Computed values

Compound, Space group, Case, Functional, Remark, Result, experiment
Ba₂Nb₂O₇, "C2/m, #12", "calcium atom occupying a barium lattice site, 1 in 6", HSE06, -, calculated widest band gap in the vicinity of the Fermi level 5.688 eV; calculated ε(lowest unoccupied) − ε(highest occupied) 5.688 eV, -
SrRuIrGa2, I-4m2, "neutral Ga-on-Ru antisite, 25-atom cell", r2SCAN, -, mean radial shift ⟨Δr⟩ of the defect's first neighbours (negative if inward) 0.107 Å; maximum change in position of a host atom 0.119 Å, -
MgZn₅S₅Se, "P3m1, #156", "tellurium atom occupying a selenium lattice site, 1 in 4", r2SCAN, -, lattice constant a 3.888 Å; unit-cell parameter c 19.07 Å; average nearest-neighbor distance at the 4-coordinate dopant site 2.551 Å; relative variation of the volume per atom 1.093 %, -
Ba₂CuZn, "Amm2, #38", "(110) facet, 9.8 Å film", LDA, doubtful: it includes the strain energy of another functional's geometry, specific surface energy 0.8 J m⁻², -
Ga₅As₃Te₃, "Pmm2, #25", "cadmium atom occupying a gallium lattice site (next to 3 As and 1 Te), 1 in 15", PET-OMAD-S (machine-learned potential), -, substitution energy E_sub 0.5 eV, -
RhNiCuGa, F-43m, "(110) surface, 6.1 Å film", HSE06, -, calculated band gap Eg 0.0 eV, -
CoTeO3, Pnma, "(001) surface, 10.5 Å film", PBEsol, not the ground state, specific surface energy 0.6 J m⁻², -
LaCo₂P₂, "P4/nmm, #129", "(100) facet, 6.0 Å film", r2SCAN+rVV10, doubtful, calculated band gap Eg 0.0 eV, "bulk LaCo2P2 (I4/mmm): band gap = 0 eV (a metal, no gap)"
arsenic triselenide, "C2/m, #12", "ruthenium atom occupying an arsenic lattice site (6-fold site), 1 in 12", vdW-DF2, doubtful: it includes the strain energy of another functional's geometry, substitution energy E_sub -0.2 eV, -
RhCo3Pt2, P-3m1, "(10-10) surface, 4.6 Å film", PET-OMat-S (machine-learned potential), -, specific surface energy 2.0 J m⁻², -
trivanadium heptoxide, "Pmmn, #59", "neutral oxygen vacancy (site 1 of 3), 40-atom cell, O-rich", HSE06+D3(BJ), doubtful: it includes the strain energy of another functional's geometry, energy of formation 2.8 eV, -
CdZn₄S₃Se₂, "I-4m2, #119", "(100) facet, 7.8 Å film", r2SCAN, -, ionization potential 5.8 eV, -
Zr2AuAl2, P4/mbm, "(100) surface, 13.1 Å film", WC, -, vacuum work function 3.5 eV, -
SrLaAuSTe₂, "Cmcm, #63", "neutral lanthanum-on-gold antisite defect, 36-atom cell", r2SCAN+D3(BJ)-ATM, "doubtful: the moment doesn't fit the electron count, so bands are partly filled on this k-mesh", net spin magnetic moment per cell 1.617 μB; maximum local spin moment 0.312 μB, -
Hf₃ZrTi₂S₄Se₈, "P1, #1", -, MACE-MPA-0 (machine-learned potential), doubtful: it includes the strain energy of another functional's geometry, alloy formation enthalpy from the C2/m parent compounds Hf₂TiS₂Se₄ and Zr₂TiS₂Se₄ -0.679 meV/atom, -
In₂AlGaSe₆, "P1, #1", -, PET-OMat-S (machine-learned potential), -, Hill shear modulus 14.15 GPa; aggregate Young's modulus Y (VRH) 35.03 GPa; ω_max(Γ) of the simulation cell 375.4 cm^-1; alloy formation enthalpy from the Cc parent compounds InGaSe₃ and InAlSe₃ 0.166 meV/atom; isotropic Poisson ratio (VRH) 0.238; polycrystalline longitudinal sound velocity 2.973 km s⁻¹, -
Sr2RhCuO6, -, "(100) film, about 10 Å thick, with N for the outermost O", HSE06, doubtful, EA 4.3 eV, -
NbMoSi₂C₄, "P3m1, #156", "antimony atom occupying a silicon lattice site (site 1 of 2), 1 in 8", PBEsol, -, DOS within ~0.4 eV of EF 0.475 states/eV per atom, -
AlB₂As₃, "I-4m2, #119", -, LDA, doubtful: it includes the strain energy of another functional's geometry, formation energy from the elements 0.0 eV/atom, -
C40 VSi2, P6422, "(11-20) surface, 9.8 Å film", rMS-RPBEl, -, DOS within ~0.2 eV of EF 0.586 states/eV per atom, -
Al₅N₄As, "Cm, #8", "neutral aluminum vacancy (next to 3 N), 30-atom cell", r2SCAN+SOC, -, DOS within ~0.4 eV of EF 0.196 states/eV per atom, -
Hf2NbTe6, C2/m, "sheet, 2 layers", LDA, -, calculated band gap Eg 0.0 eV, -
Ti₃Sn₅O₁₆, "C2, #5", -, rigid-ion Morse (force field), -, Hill shear modulus 111.0 GPa; aggregate Young's modulus Y (VRH) 283.3 GPa; ω_max(Γ) of the simulation cell 839.1 cm^-1; alloy formation enthalpy from the Pbcn parent compounds TiO₂ and SnO₂ 4.072 meV/atom; isotropic Poisson ratio (VRH) 0.277; polycrystalline longitudinal sound velocity 7.692 km s⁻¹, -
MgLa2Co2, P4/mbm, -, r2SCAN, -, DOS within ~0.2 eV of EF 0.972 states/eV per atom, -